DFT results

| Crystal | Space group | Case | experiment | Functional | Remark | Result |
|---|---|---|---|---|---|---|
| cubic SrPd4In | F-43m, no. 216 | - | - | PET-OMat-S (machine-learned potential) | - | softest optical mode frequency at q = 0 (negative if unstable) 47.55 1/cm |
| cubic Al5AgSe8 | F-43m, no. 216 | - | - | GGA-PBEsol | - | bulk elastic modulus 73 GPa |
| Li4Ge4As3P | R3m | - | - | HSE | - | direction-averaged hole mass mh (harmonic mean) 0.353 m_e; highest Gamma-point phonon wavenumber of the calculated cell 334.2 1/cm |
| orthorhombic SrMg2Ti2O7 | Imm2, no. 44 | [100] axis strained by -3%, remaining dimensions unchanged | - | GGA-PBEsol | - | low-frequency dielectric constant 56.9 |
| Zr2RhHg | P4/mmm | - | - | MN12-SX | - | theoretical band gap Eg 0.00 eV |
| Ag2ZnTiS4 | I-4 | - | - | GGA-PBEsol | - | theoretical band gap Eg 0.95 eV |
| rhombohedral WAu5 | R32, no. 155 | - | - | GGA-PBEsol | without LO-TO splitting | highest Γ-point phonon frequency 153 1/cm |
| rhombohedral InAlN2 | R-3m, no. 166 | 12 GPa | Al0.5In0.5N (alloy, wurtzite, P63mc): optical gap = 2.56 eV (film, sputtered on sapphire, degenerate n-type 10^20-10^21 cm-3, Burstein-Moss shifted) | HSE | - | theoretical lowest direct band-gap energy E_dir 3.960 eV |